InRuGa (Cmcm) was studied in PET-OMat-S (machine-learned potential), where its lowest q = 0 optical phonon frequency ν_opt (minus sign if imaginary) equals 74.50 cm^-1.
VReFe4 intermetallic (No. 216) was studied in BEEF-vdW, where its density of states within about 0.2 eV of the Fermi energy equals 1.560 states/eV per atom, its spin polarization P close to the Fermi level equals -0.88 % and its maximum spin magnetic moment on a single atom equals 1.536 μB.
Within DFT (r2SCAN), ordered PbS0.5Te0.5 (No. 10) is found to have a calculated band gap of 0.3 eV.
Within r²SCAN+D3(BJ), indium telluride (InTe2) (No. 205) is found to have a formation enthalpy of -0.2 eV atom⁻¹.
C4Cl3CoO4Si (R3) (+0.75% uniaxial strain along [11-20]) was studied in DD-PBE0, where its calculated band gap equals 7.5 eV.
Li4OBr2 (No. 139) (biaxial ε∥ = +1%, (110) plane) was studied in r²SCANh, where its calculated band gap equals 6.1 eV.
Mg3Zn3S4Se2 (P3m1) was studied in PET-OMAD-S (machine-learned potential), where its formation enthalpy equals -1.0 eV atom⁻¹.
ordered In0.5Ga0.5Te (No. 140) was studied in DFT (LDA) (remark: doubtful: it includes the strain energy of another functional's geometry), where its ΔE relative to I222 equals -45.88 meV atom⁻¹.